Simulation summary

## zinc-blende GaAs in F-43m, Cl on As's site, charge 0, C2v symmetry, atom: the defect's Cl, with 4 Ga as neighbours
RPBE at r²SCAN's lattice results
single-atom (Einstein) wavenumber (stiffest axis, with all other atoms held, 64-site cell, one k-point): 209 cm-1

## Cu in Fm-3m, Al-Co pair (Al on Cu's site and Co on Cu's site), 108-site supercell
PBEsol on rescaled r²SCAN geometries results
remark: not checked against measurements; only an order of magnitude, with no vibrational entropy
log10 of the equilibrium pairing constant (the pairs' concentration over the product of the lone atoms', all per host atom, in dilute solution at 100 °C): 3.0
log10 of the equilibrium pairing constant (the pairs' concentration over the product of the lone atoms', all per host atom, in dilute solution at 400 °C): 2.3

## Ca and Ti co-doped wurtzite AlN (8.33% and 8.33% of cation sites, respectively), (0001) film, ε$_{xx}$ = ε$_{yy}$ = +1%, single SQS cell (Al$_{40}$Ca$_{4}$Ti$_{4}$N$_{48}$), lowest unconstrained switching pathway found, 48 f.u. switched
HSE06 on r²SCAN+rVV10 geometries results
theoretical band gap (at the transition state): 3.06 eV

## α-cristobalite SiO2(101) with 4.9 single silanols per nm², O atom (bonded to C and Zr; one of 4 alike) of intact adsorbed Zr(OiPr)4, coverage 0.61 per nm²
r²SCAN ΔSCF on r²SCAN+rVV10 geometries results
remark: its lab check passed, but had no case like this; at best metastable, as a reacted form is lower
core-level O 1s binding energy (from the vacuum level of the adsorbate-free surface, calibrated to one measured line): 536.14 eV
core-level O 1s binding-energy shift (relative to the substrate's own line): -1.83 eV
initial-state part of the O 1s shift (relative to the substrate's own line): -1.07 eV
final-state (screening) part of the O 1s shift (relative to the substrate's own line): -0.76 eV

## magnesia in Fm$\bar{3}$m, no. 225, nearest-neighbor B$_\text{Mg}$–Li$_\text{Mg}$ pair, charge +1, spin 1/2, about Cs symmetry, nucleus: Mg with 6 O at 2.00 to 2.20 Å, 2.2 Å from the atom with the most spin
PBEsol on HSE06 geometries results
remark: HSE06, which gave the structure, may spread the hole too far; the isotropic part lacks core polarization
isotropic ²⁵Mg hyperfine coupling a: 2.69 MHz
axial ²⁵Mg hyperfine coupling b (A∥ = a + 2b): -0.46 MHz

## titanium aluminide in P4/mmm, no. 123, L10 structure, [001] tensile test at P = −2 GPa (constant), other stresses relaxed, strain and stress counted from the hydrostatically loaded state
r²SCAN results
volume change (at 1% tensile strain): 0.4 %
volume change (at 2.5% tensile strain): 1.0 %

## Al-N bond breaking by HF$_{2}$⁻(aq) in AlN modeled as an Al(OH)$_{2}$(H$_{2}$O)-NHAl(OH)$_{2}$(H$_{2}$O) cluster, 3 added explicit waters, c(etchant) = 1 mol/L, via initial addition of the new group to the metal
DLPNO-CCSD(T)/CBS//B3LYP-D4 plus ωB97M-V/SMD solvation results
remark: this method missed its lab check; includes the metal's uptake of water; the metal may hold too few waters; forms with a further bridge, which can be much lower, were left out
Gibbs energy of the product complex relative to the separated reactants (25 °C): -126.6 kJ/mol

## amorphous indium gallium zinc oxide with an atomic ratio of In:Ga:Zn = 4:1:1, In atom (bonded to 6 O at 2.10 to 2.28 Å), quenched structure 5, no defects
r²SCAN results
remark: such values missed their lab check, which had only other elements; a learned potential made the glass
quadrupole coupling C_Q of ¹¹⁵In: -204 MHz
field-gradient asymmetry η: 0.61

## indium gallium zinc oxide in R3m, no. 160, Na$_\text{In}$, ordered structure, neutral charge state
PBEsol results
distance from Na to O (the 2 nearest O): 2.19 Å
stretching force constant between Na and O (the 2 nearest O): 3.2 eV/Å²
distance from Na to O (the 3rd to 4th nearest O): 2.26 Å
stretching force constant between Na and O (the 3rd to 4th nearest O): 2.2 eV/Å²
distance from Na to O (the 5th nearest O): 2.34 Å
stretching force constant between Na and O (the 5th nearest O): 1.1 eV/Å²

## bare ($\bar{1}$11) surface of the monoclinic polymorph of ZrO$_{2}$, ordered monolayer of the thiol C11H22S (R-SH → RS* + H*, R = undec-10-enyl, H* on a surface anion), coverage 2.25 molecules nm⁻², 1 per surface cell
rev-vdW-DF2 results
remark: this kind of calculation missed its lab check; such tilts were far too large
tilt of the tails from the surface normal: 68 degrees

## antiparallel bilayer of Bi2SeTe2 sliding from AbCaB CbAcB to AbCaB AcBaC stacking, site order: bottom to top, uppercase = anion
r²SCAN+rVV10 results
remark: not checked against measurements
2D elastic constant C11 of one layer: 66.6 N/m
2D elastic constant C12 of one layer: 16.4 N/m

## hexagonal GaN (P63mc) with Ti substituting for 2.78% of the Ga atoms (1.2×10²¹ cm⁻³), neutral dopants repeated periodically, r2SCAN lattice constants of the undoped host, site symmetry m (C$_{s}$), SOC neglected
r²SCAN results
remark: not checked against measurements; another form is close in energy, and other methods may prefer it; dopant states pin the Fermi level, so the carrier count is an estimate
mean energy of the second-lowest majority-spin Ti d level in the conduction band (above the valence band edge): 3.54 eV
bottom of the second-lowest majority-spin Ti d level in the conduction band (above the valence band edge): 3.47 eV
top of the second-lowest majority-spin Ti d level in the conduction band (above the valence band edge): 3.58 eV
filling of the second-lowest majority-spin Ti d level in the conduction band: 0.0 %
share on Ti of the second-lowest majority-spin Ti d level in the conduction band: 79 %

## amorphous indium gallium zinc oxide with an atomic ratio of In:Ga:Zn = 5:1:6, 13 O atoms (those within 4 Å of the defect) at an O vacancy (charge 0; the missing O was bonded to 2 In and 2 Zn; nearest metals In at 1.7 Å, Zn at 1.7 Å, In at 2.4 Å, Zn at 2.7 Å and Zn at 3.1 Å)
r²SCAN results
remark: not checked against measurements; a learned potential made the glass
mean initial-state O 1s binding-energy shift (relative to the same atoms without the defect): 0.05 eV

## 2×1-reconstructed (100) face of silicon with one hydrogen atom chemisorbed on every dimer atom, loss peak (mostly the Si-H stretch of SiH bonded to three Si) in the infrared difference spectrum (after less before, reacting groups only, field normal to the surface, 20 cm-1 line width) of the step Si-H* + Ru(EtCp)(dmpd) → Si-Ru(EtCp)* + Hdmpd (dmpd = 2,4-dimethylpentadienyl), simulation cell of 1.2 nm²
r²SCAN+rVV10 results
remark: the product may have lower forms
harmonic wavenumber: 2164 cm-1

## cobalt in P6$_{3}$/mmc, no. 194, under [10$\bar{1}$1] uniaxial tensile stress
PBEsol results
volume change (at 1% tensile strain): 0.4 %
volume change (at 2.5% tensile strain): 1.1 %
volume change (at 5% tensile strain): 2.2 %
volume change (at 6.2% tensile strain): 2.8 %
volume change (at 7.5% tensile strain): 3.3 %
volume change (at 8.1% tensile strain): 3.5 %

## reactant complex of the gas-phase abstraction Ni(tmeda)Cl2 + F → Ni(CH3N(CH3)CH2CHN(CH3)CH3)Cl2 + HF, doublet; tmeda: tetramethylethylenediamine
ωB97M-V//ωB97X-D3(BJ) results
remark: not checked against measurements; spin-contaminated
enthalpy at 298 K relative to the separated reactants: -183.1 kJ/mol

## a-Ta$_{2}$O$_{5}$ surface, OH coverage 4.7 nm⁻², reaction O-Zr(NMe2)3* + H2O → O-Zr(NMe2)2(OH)* + HNMe2 (co-reactant's ligand exchange; following O-H* + Zr(NMe2)4 → O-Zr(NMe2)3* + HNMe2; the grafted Zr is bonded to two O and one OH of the surface), surface supercell of 1.27 nm²
rev-vdW-DF2//r²SCAN+rVV10 results
remark: not checked against measurements; one patch of a glass that a learned potential made; the reference surface relaxed to a lower form; the starting fragment isn't quite the equation's
adsorption energy before reaction (negative if bound): -0.73 eV
reaction energy (from the separated reactants to the separated products, at the best site found): -0.69 eV

## bare Ag(111) surface, ordered monolayer of the carboxylic acid C12H25NO2 (R-COOH → RCOO* + ½ H2, R = 11-aminoundecyl)
rev-vdW-DF2 results
remark: this kind of calculation missed its lab check
packing density with the lowest energy per molecule (out of 3.97, 4.63 and 5.56): 5.56 molecules/nm²

## zincblende SiGe, S$_\text{Si}$, T$_{d}$-symmetric defect with charge q = +1 in the ordered alloy
HSE06 at r²SCAN's lattice results
remark: the cell may be too small
mean distance from S to 4 Ge neighbours (for the defect's S, 64-site cell, one k-point): 2.515 Å

## monoclinic HfO2 in P21/c, La on Hf's site next to Ta on Hf's site, charge -1, spin 1/2, about C1 symmetry, nucleus: Hf with 7 O at 2.05 to 2.23 Å, 3.39 Å from the atom with the most spin
HSE06 results
net spin on the atom (in its Voronoi cell): 0.008 electrons
net s spin on the atom (in its PAW sphere): 0.001 electrons
net d spin on the atom (in its PAW sphere): 0.007 electrons

## reaction Ru(Me-amd)2(CO)2(g) + 1/2 SiH(CH3)3(g) → Ru(s) + 1/2 Si(CH3)3(N(C(CH3)(NCH3))(CH3))(g) + 2 CH3NHCHCH2(g) + 2 CO(g) + 1/2 N2(g), Me-amd: N,N'-dimethylacetamidinate
r²SCAN+rVV10//rev-vdW-DF2 results
remark: this method missed its lab check, putting depositions too far uphill
reaction free energy with each gas at 1 bar (200 °C): 0.10 eV

## B20 CoSi(001) / 7 atomic planes of N-terminated rock-salt TiN(111) / B20 CoSi(001) junction, bottom-up layer order, 5:12:5 surface meshes in the common cell, largest strain 2.4%, in-plane misorientation of close-packed rows 7° between layers 1 and 2 and 7° between layers 2 and 3
PBEsol results
remark: the same calculation in r2SCAN missed its lab check; an idealized interface
work of adhesion (between the lower CoSi and the TiN): 2.18 J/m²

## tantalum disilicide in P6$_{2}$22, no. 180, diffusion of interstitial Cr
RPBE on r²SCAN geometries results
remark: not checked against measurements; a lower path may be missing
migration barrier (along [001]): 1.81 eV
migration barrier (in all three dimensions): 2.16 eV
solution energy at the highest saddle (against bulk Cr): 4.61 eV

## rutile germania in P4$_{2}$/mnm, no. 136, Tc$_\text{Ge}$, charge 0, spin 3/2, about D2h symmetry, nucleus: O with 2 Ge at 1.86 Å and 1 Tc at 1.98 Å, 1.98 Å from the atom with the most spin, mean of 2 alike
DD-PBE0 on HSE06 geometries results
isotropic ¹⁷O hyperfine coupling a: 1.80 MHz
axial ¹⁷O hyperfine coupling b (A∥ = a + 2b): -2.47 MHz
quadrupole coupling eQVzz/h of ¹⁷O: 7.16 MHz
net spin on the atom (in its Voronoi cell): 0.072 electrons